EV93 predicts that B20 MnSi (P2₁3) (uniaxial [001] strain of +0.5%) has a DOS near EF (about ±0.2 eV) of 0.522 states/eV per atom, a spin polarisation of the electronic states near the Fermi level of -68.09 % and a highest spin magnetic moment among all atomic sites of 1.073 Bohr magnetons. Experimentally, unstrained MnSi (B20, P213) has an ordered moment of 0.4 μB (for Mn, approximate, helical ordered state).